DFT results

compound  functional  Mo-H distance (reacting bond in the first reactant) [Å]  Mo-H Mayer bond order (reacting bond in the first reactant)  Hirshfeld charge on the Mo in the first reactant [e]  H-Si distance (reacting bond in the second reactant) [Å]  H-Si Mayer bond order (reacting bond in the second reactant)
gas-phase silylation MoH2Cp2 + SiHCl3 → MoH(SiCl3)Cp2 + H2  ωB97X-D3(BJ)  1.67  0.84  0.35  1.47  0.94